Simulation summary

formula, symmetry, functional, result
Li2Tl2NpSe4, C2/m, r2SCAN+rVV10, Li–Se nearest-neighbor distance 2.53 Å; Np–Se nearest-neighbor distance 2.84 Å; Tl–Se nearest-neighbor distance 3.32 Å
Tl2ReBr2Cl4, I4/mmm, r2SCAN+rVV10, Re–Cl nearest-neighbor distance 2.35 Å; Re–Br nearest-neighbor distance 2.51 Å; Tl–Br nearest-neighbor distance 3.48 Å
CaZnTe₂O₆, #15, r2SCAN+rVV10, Te–O nearest-neighbor distance 1.85 Å; Zn–O nearest-neighbor distance 1.89 Å; Ca–O nearest-neighbor distance 2.31 Å
AuFeBr₄, #112, r2SCAN+U+rVV10, Fe–Br nearest-neighbor distance 2.37 Å; Au–Br nearest-neighbor distance 2.62 Å
Ga₂MnTa₃C₂, #156, r²SCAN, Mn–C nearest-neighbor distance 2.08 Å; Ta–C nearest-neighbor distance 2.14 Å; Mn–Ga nearest-neighbor distance 2.66 Å; Ta–Ga nearest-neighbor distance 2.80 Å
Bi₂TeSI₂, #6, r2SCAN+rVV10, Bi–S nearest-neighbor distance 2.69 Å; Bi–Te nearest-neighbor distance 3.01 Å; Bi–I nearest-neighbor distance 3.24 Å
CePbI₆, #15, r2SCAN+rVV10, Ce–I nearest-neighbor distance 3.02 Å; Pb–I nearest-neighbor distance 3.19 Å
PuCuCl₆, #12, r2SCAN+rVV10, Cu–Cl nearest-neighbor distance 2.31 Å; Pu–Cl nearest-neighbor distance 2.53 Å
Sn₄Pd₁₅Fe, #123, r²SCAN, Fe–Pd nearest-neighbor distance 2.72 Å; first-neighbor distance r(Pd–Pd) 2.72 Å; Pd–Sn nearest-neighbor distance 2.82 Å
Zn₂PdBa₈, #12, r2SCAN+rVV10, first-neighbor distance r(Zn–Zn) 2.85 Å; Ba–Pd nearest-neighbor distance 3.06 Å; Ba–Zn nearest-neighbor distance 3.34 Å
Rb4NpO5, I4, r2SCAN+U, Np–O nearest-neighbor distance 2.00 Å; Rb–O nearest-neighbor distance 2.79 Å
Al₂GaV₆, #2, r²SCAN, first-neighbor distance r(V–V) 2.50 Å; V–Ga nearest-neighbor distance 2.59 Å; V–Al nearest-neighbor distance 2.60 Å
YFeSb2, P4/nmm, r²SCAN, Fe–Sb nearest-neighbor distance 2.71 Å; first-neighbor distance r(Sb–Sb) 2.96 Å; Y–Sb nearest-neighbor distance 3.15 Å
C10H16Br2N2Ni, P-1, r2SCAN+rVV10, N–H nearest-neighbor distance 1.03 Å; H–C nearest-neighbor distance 1.08 Å; N–C nearest-neighbor distance 1.34 Å; N–Ni nearest-neighbor distance 1.98 Å; Ni–Br nearest-neighbor distance 2.49 Å
Cu₂Se₃, #43, r²SCAN, Cu–Se nearest-neighbor distance 2.34 Å
Li4CeP2, R-3m, r²SCAN, Li–P nearest-neighbor distance 2.43 Å; Ce–P nearest-neighbor distance 3.10 Å
BiZnPd₆, #123, r²SCAN, first-neighbor distance r(Pd–Pd) 2.73 Å; Pd–Zn nearest-neighbor distance 2.73 Å; Pd–Bi nearest-neighbor distance 2.83 Å
C₁₈H₈N₄Se₂Te₂, #2, r2SCAN+rVV10, C–H nearest-neighbor distance 1.08 Å; C–N nearest-neighbor distance 1.16 Å; first-neighbor distance r(C–C) 1.34 Å; C–Se nearest-neighbor distance 1.87 Å; C–Te nearest-neighbor distance 2.06 Å
CaIr2Zn2B, P4/mmm, r²SCAN, Ir–B nearest-neighbor distance 2.06 Å; first-neighbor distance r(Zn–Zn) 2.44 Å; Ca–B nearest-neighbor distance 2.81 Å
Bi₂AuSr₂, #12, r2SCAN+rVV10, Au–Bi nearest-neighbor distance 2.86 Å; Sr–Bi nearest-neighbor distance 3.36 Å
CuPaGeO, #129, r²SCAN, Pa–O nearest-neighbor distance 2.35 Å; Cu–Ge nearest-neighbor distance 2.42 Å
ScPt4ZnGa2, P4/mmm, r²SCAN, Pt–Ga nearest-neighbor distance 2.70 Å; Pt–Zn nearest-neighbor distance 2.70 Å; Sc–Pt nearest-neighbor distance 2.74 Å
Ag₃SbTe₃, #161, r2SCAN+rVV10, Ag–Te nearest-neighbor distance 2.80 Å; Sb–Te nearest-neighbor distance 2.84 Å
UCe₂Tl₃Se₆, #12, r2SCAN+rVV10, U–Se nearest-neighbor distance 2.94 Å; Ce–Se nearest-neighbor distance 2.98 Å; Tl–Se nearest-neighbor distance 3.31 Å
NpNa₃Ge₂Te₆, #12, r2SCAN+rVV10, Ge–Te nearest-neighbor distance 2.97 Å; Np–Te nearest-neighbor distance 3.03 Å; Na–Te nearest-neighbor distance 3.17 Å
AgPd₂Ge₄, #166, r²SCAN, Pd–Ge nearest-neighbor distance 2.52 Å; Pd–Ag nearest-neighbor distance 2.74 Å
AgK₄CsP₂, #194, r2SCAN+rVV10, Ag–P nearest-neighbor distance 2.43 Å; K–P nearest-neighbor distance 3.18 Å; Cs–Ag nearest-neighbor distance 3.32 Å
Rb8I5Br3, R-3m, r2SCAN+rVV10, Rb–Br nearest-neighbor distance 3.48 Å; Rb–I nearest-neighbor distance 3.57 Å
Ta₉Co₂S₆, #189, r²SCAN, Ta–S nearest-neighbor distance 2.38 Å; Co–Ta nearest-neighbor distance 2.43 Å
C₈H₁₆Br₄S₄Sn, #63, r2SCAN+rVV10, C–H nearest-neighbor distance 1.09 Å; C–S nearest-neighbor distance 1.82 Å; Sn–Br nearest-neighbor distance 2.57 Å
Zn₂MgTeO₆, #15, r²SCAN, Te–O nearest-neighbor distance 1.91 Å; Zn–O nearest-neighbor distance 1.92 Å; Mg–O nearest-neighbor distance 2.04 Å
AgSbSe₂, #141, r²SCAN, Ag–Se nearest-neighbor distance 2.85 Å; Sb–Se nearest-neighbor distance 2.85 Å